Cr₃WN₄ in P6̄m2
functional: r²SCAN
density: 9.12 g/cm³
decomposition energy (negative if stable): 315 meV/atom
cohesive energy per atom: 5.15 eV/atom
electronic DOS g(EF): 0.47 per eV per atom

Co2B6O9F3(NO3) in R3
functional: r2SCAN+U+rVV10
density: 3.09 g/cm³
decomposition energy (negative if stable): 29 meV/atom

Mn2GeTaSe6 in Pm
functional: r2SCAN+rVV10
density: 6.10 g/cm³
decomposition energy (negative if stable): 37 meV/atom
cohesive energy per atom: 4.26 eV/atom
electronic DOS g(EF): 0.07 per eV per atom

BiMoSbSe₅ in P1
functional: r2SCAN+rVV10
density: 6.26 g/cm³
decomposition energy (negative if stable): 46 meV/atom
cohesive energy per atom: 3.57 eV/atom

Mo₅Si₂ in Pm
functional: r²SCAN
density: 8.73 g/cm³
decomposition energy (negative if stable): 42 meV/atom
cohesive energy per atom: 5.66 eV/atom
electronic DOS g(EF): 0.46 per eV per atom

Sc₂Sn₂O₅ in P1̄
functional: r2SCAN+rVV10
density: 4.91 g/cm³
decomposition energy (negative if stable): 162 meV/atom
cohesive energy per atom: 5.95 eV/atom

NiTiGeO₅ in P1̄
functional: r2SCAN+U
density: 5.31 g/cm³

FeGaB in Cmcm
functional: r²SCAN
density: 7.35 g/cm³
decomposition energy (negative if stable): 178 meV/atom
cohesive energy per atom: 4.56 eV/atom
electronic DOS g(EF): 0.25 per eV per atom

MnS₂ in Pnnm
functional: r2SCAN+rVV10
density: 3.84 g/cm³
decomposition energy (negative if stable): 146 meV/atom
cohesive energy per atom: 3.86 eV/atom
electronic DOS g(EF): 0.25 per eV per atom
experimental value: MnS2 (hauerite, Pa-3): density 3.47 g/cm³ (natural mineral, specific gravity, 2.62% Fe)

NiPtGeO₅ in P1̄
functional: r2SCAN+U
density: 7.58 g/cm³
decomposition energy (negative if stable): 84 meV/atom

Y₄V₅Ni₃ in R3̄m
functional: r²SCAN
density: 5.97 g/cm³
cohesive energy per atom: 4.46 eV/atom
electronic DOS g(EF): 0.912 per eV per atom

Zn₃TiO₅ in P6₃/mmc
functional: r²SCAN
density: 4.83 g/cm³
decomposition energy (negative if stable): 143 meV/atom
cohesive energy per atom: 4.65 eV/atom